Calculated properties

According to PBEsol ΔSCF on r2SCAN+rVV10 geometries, a surface W atom (bonded to 10 W, and to As of the adsorbate; 0.1 Å above the adsorbate-free surface's top heavy atom) beside intact adsorbed AsH3 on bare W(110) (coverage 0.88 per nm²) (remark: its lab check passed, but had no case like this; at best metastable, as a reacted form is lower) has a W 4f7/2 core-level binding energy relative to EF (calibrated against one experimental peak) of 31.08 eV and a ΔBE(W 4f7/2) vs. the substrate peak of -0.31 eV.
At the optB86b-vdW on r2SCAN geometries level, iridium impurity atoms dissolved in orthorhombic molybdenum mononitride (MoN) in Pnma (rich limits set by the pure elements or spontaneous vacancies, ignoring other compounds) (remark: not checked against measurements; the perfect host can distort, which makes this less sure; this route is in doubt) shows an activation energy for interstitial diffusion at equilibrium under Mo-rich conditions, referenced to the most stable site of 7.01 eV and an activation energy for interstitial diffusion at equilibrium under N-rich conditions, referenced to the most stable site of 8.09 eV.
According to HSE06 on r2SCAN geometries, an In atom (bonded to 5 O; 3.60 Å from the defect) at interstitial H (charge -1; as a hydroxyl; nearest metals Zn at 2.3 Å, Zn at 2.6 Å, In at 2.7 Å, In at 2.7 Å and In at 3.0 Å) in amorphous In-Zn oxide (In:Zn = 5:1) (remark: such values missed their lab check, which had only other elements; a learned potential made the glass; it may ionize in a larger cell; metals trap two of the electrons, and in HSE06 such forms are almost never as stable as charge +1; includes a lasting rearrangement of the glass) has a ¹¹⁵In quadrupole coupling C_Q (eQV_zz/h) of 153 MHz.
According to optB88-vdW//rev-vdW-DF2, the reaction H2O* → OH* + H* on Ru(0001) precovered with 2.5 acac per nm² (1.59 nm² cell, acac: acetylacetonate) (remark: the same calculation in rev-vdW-DF2 missed its lab check on clean surfaces' barriers; the clean surface's cell may differ in width) has a ΔΔE_TS (covered − clean, each vs. gas phase) of -0.18 eV.
At the r²SCAN level, an O atom (bonded to 2 Ga and 1 Zn; 2.85 Å from the defect) at an O vacancy (charge 0; the missing O was bonded to 3 Ga; nearest metals Ga at 1.4 Å, Ga at 1.7 Å, Ga at 2.4 Å, Zn at 3.4 Å and Zn at 3.7 Å) in amorphous gallium zinc oxide with an atomic Ga:Zn ratio of 1:2 (remark: not checked against measurements; a learned potential made the glass; includes a lasting rearrangement of the glass; with the core hole its sign may differ) shows a ΔEB(O 1s, initial state) with respect to the pristine-film O average of -0.07 eV and an initial-state contribution to the O 1s binding energy shift, referenced to the same atom with no defect present of -0.04 eV.
At the B3LYP-D4/C-PCM level, the first intermediate in the aqueous cleavage of the Si-Sb bond of SiF3-SbH2 (a cluster model of antimony-doped silicon) by F⁻ (3 further explicit waters, etchant at 1 mol/L, associative path; at this point: adduct) shows a Si–Sb distance to the leaving group of 2.598 angstrom.
According to harmonic transition-state theory on rev-vdW-DF2, the reaction Ir(EtCp)(chd)* → Ir(chd)* + (EtCp)* on Ir(111) precovered with 7.4 O per nm² (1.61 nm² cell, chd: 1,3-cyclohexadiene) (remark: this method missed its lab check on clean surfaces' barriers; includes a transfer of charge that depends on the cell, and is probably overstated; an adsorbed state may be short-lived; only an estimate, as no saddle converged; may be too fast, as any rise to the separated fragments isn't counted) has a 200 °C forward rate constant, log10(k/s⁻¹) of 3.9, a 300 °C forward rate constant, log10(k/s⁻¹) of 5.2 and a 400 °C forward rate constant, log10(k/s⁻¹) of 6.1.
According to DD-r2SCAN, Ti on Al's site in wurtzite AlN in P63mc (net spin 1 μB at charge 0 and 2 μB at charge -1) (remark: such values missed their lab check) has a vertical optical emission energy, conduction band to defect, charge 0 before capture of 0.48 eV, a vertical optical ionization energy, electron to the conduction band, initial charge state -1 of 2.16 eV, a vertical emission energy for radiative hole capture at charge state -1 of 4.49 eV and a vertical excitation energy from the VBM to the defect level, initial charge state 0 of 6.17 eV.
At the r2SCAN+rVV10 level, Ca/Ta co-substituted HfO2 (monoclinic, P21/c) with cation fractions of 6.25% and 12.5%, respectively (stress-free, one quasi-random Hf26Ta4Ca2O64 cell) shows a theoretical density of 9.810 g/cm^3 and an effective polar phonon wavenumber of 341 1/cm.
According to r2SCAN with semicore states, an O atom (bonded to 1 In and 2 Ga at 1.85 to 2.35 Å) in amorphous InGaZnO_x (In/Ga/Zn molar ratio 1/2/1) (defect-free, quenched sample 5) (remark: such values missed their lab check; a learned potential made the glass) has a ¹⁷O C_Q of 5.97 MHz.
According to r2SCAN+rVV10, perovskite-type BaZrO3 incorporating 2 H in the interstices and 1 vacancy on the Ba sublattice per 8 formula units (lowest arrangement found, stress-free, space group Pmm2) (remark: not checked against measurements) has a mean barium–ligand distance of 2.912 angstrom, a minimum bond length around Ba of 2.768 angstrom, an effective coordination number (ECoN) of Ba of 11.0, a maximum Ba displacement from the ideal position of 0.18 angstrom, a mean zirconium–ligand distance of 2.100 angstrom and a minimum bond length around Zr of 2.041 angstrom.
At the r2SCAN+rVV10 level, anatase TiO2 with 3 V for Ti and 1 Li for Ti in 16 formula units (lowest arrangement found, stress-free, space group P1, the ideal anatase cell's axes a ≤ b) (remark: not checked against measurements; includes local shifts around the defects) shows an average polar displacement of Ti along a of 0.005 angstrom, a mean polar off-centring of titanium along the b axis of 0.010 angstrom and a mean Ti polar displacement along the c axis of 0.010 angstrom.
At the HSE06 on r2SCAN geometries level, an O atom (bonded to 4 In; 3.75 Å from the defect) at interstitial H (charge -1; as H on metal; nearest metals In at 2.1 Å, In at 2.2 Å, In at 2.4 Å, In at 2.5 Å and In at 3.2 Å) in amorphous In2O3 (a-In2O3) (remark: such values missed their lab check; a learned potential made the glass; usually not the lowest form at this charge; includes a lasting rearrangement of the glass) shows a ¹⁷O C_Q of -1.66 MHz.
At the r²SCAN level, an O atom (bonded to 2 In and 2 Zn; 3.06 Å from the defect) at interstitial H (charge -1; as H on metal; nearest metals Zn at 1.7 Å, Zn at 1.8 Å, Zn at 2.8 Å, Zn at 3.0 Å and In at 3.0 Å) in amorphous InGaZnO_x (In/Ga/Zn molar ratio 1/1/2) (remark: such values missed their lab check; a learned potential made the glass; usually not the lowest form at this charge) shows a ¹⁷O C_Q of -2.24 MHz and an asymmetry parameter η of the electric field gradient tensor of 0.87.
According to rev-vdW-DF2//r2SCAN+rVV10, the reaction O-H* + Si(OMe)4 → O-Si(OMe)3* + MeOH (first ligand exchange) on (101) surface of α-cristobalite SiO2 with 4.9 Q³ silanols per nm² (1.63 nm² cell) (remark: r2SCAN+rVV10 missed its lab check on barriers; a higher saddle may lie on the way) has an Ea (from the adsorbed state) of 1.02 eV, a TS energy relative to isolated reactants of 0.00 eV and a reverse energy barrier from the product state before desorption of 0.84 eV.
According to RPBE//rev-vdW-DF2, the decomposition of SiClI* into SiCl* and I* over Si/Ti-terminated TiSi2(131) in the C54 phase (lattice constants ordered a < b < c) (remark: not checked against measurements) has a reaction energy at infinite separation of the adsorbed species of -0.23 eV.
At the r²SCAN level, an O atom (bonded to 1 In and 3 Zn; to 2 In and 2 Zn without the defect; 1.51 Å from the defect) at an O vacancy (charge +2; the missing O was bonded to 1 In and 3 Zn; nearest metals Zn at 1.9 Å, Zn at 2.3 Å, In at 2.3 Å, Zn at 2.6 Å and Zn at 2.9 Å) in amorphous indium zinc oxide with an atomic In:Zn ratio of 1:2 (remark: such values missed their lab check; a learned potential made the glass; the sign means little, as η is near 1) shows a ¹⁷O C_Q of 3.07 MHz and an asymmetry parameter η of the electric field gradient tensor of 0.92.
According to binary-encounter-Bethe (BEB) theory on G0W0 levels//ωB97X-D3(BJ), gaseous Zr(SH)2 (name: bis(sulfanyl)zirconium) (remark: not checked against measurements; a ground state's spin is unsure) has a maximum total ionisation cross section by electron impact of 15.0 Å² and an electron energy at which the ionization cross section peaks of 57 eV.
At the DD-RSH-CAM level, Sr_Sc in monoclinic scandium aluminum nitride ScAl7N8 in Cm (an ordered alloy) (remark: this charge state isn't settled) shows a closest strontium–nitrogen distance, charge state +2 of 2.28 angstrom, an off-centre displacement of the Sr atom at charge +2 of 0.09 angstrom, a closest strontium–nitrogen distance, charge state +1 of 2.25 angstrom, an off-centre displacement of the Sr atom at charge +1 of 0.15 angstrom, a closest strontium–nitrogen distance, charge state 0 of 2.26 angstrom and an off-centre displacement of the Sr atom at charge 0 of 0.16 angstrom.
At the r²SCAN level, the polar Pca2₁ phase of HfO2 with 6.25 cat.% Ti (clamped to the polar phase's (001) plane at +1% biaxial strain, in its own lowest orientation, one quasi-random Hf30Ti2O64 cell) (remark: not checked against measurements) shows a pseudocubic short-axis length of 4.994 angstrom, a second-longest pseudocubic lattice parameter of 5.061 angstrom and a longest pseudocubic lattice parameter of 5.295 angstrom.
According to DD-r2SCAN, Ag_i in corundum (aluminum(III) oxide) (net spin 0 μB at charge +1 and 1 μB at charge 0) (remark: the same atoms are lower as another defect; one charge is never the lowest (negative U)) has a mass-weighted atomic displacement between the relaxed +1 and 0 charge states of 4.28 amu^½ Å and a largest atomic displacement between the +1 and 0 charge states of 0.32 angstrom.
According to DD-r2SCAN, F_O in bixbyite yttrium sesquioxide (net spin 0 μB at charge +1 and 1 μB at charge 0) (remark: from an extrapolated curve; such values missed their lab check) has an E_rel (q = 0, from the q = +1 geometry) of 1.29 eV and a Huang–Rhys factor S for relaxation in charge state 0 from the geometry of charge state +1 of 34.
According to r²SCAN, an In atom (bonded to 4 O; to 6 O without the defect; 2.73 Å from the defect) at an O vacancy (charge +2; the missing O was bonded to 4 In; nearest metals In at 2.2 Å, In at 2.4 Å, In at 2.6 Å, In at 2.7 Å and In at 3.5 Å) in amorphous In-Ga oxide (In:Ga = 2:1) (remark: not checked against measurements; a learned potential made the glass; without the cell's charged background, about 0.2 eV higher per unit of positive charge; with the core hole its sign may differ) has a ΔEB(In 1s, initial state) with respect to the pristine-film In average of 0.23 eV and an initial-state contribution to the In 1s binding energy shift, referenced to the same atom with no defect present of 0.18 eV.
At the ωB97M-V/C-PCM//B3LYP-D4 level, aqueous H3PO4 etching of the Si–O bond of Si(OH)3-OC2H5 (cluster model of deposited SiO2) (3 further explicit waters, etchant at 1 mol/L, associative path) (remark: this method missed its lab check; the change with temperature is unreliable) shows a log10 of the Eyring rate constant per bond (s⁻¹) at 80 °C and 1 M etchant of 1.8 and a log10 of the Eyring rate constant per bond (s⁻¹) at 160 °C and 1 M etchant of 1.7.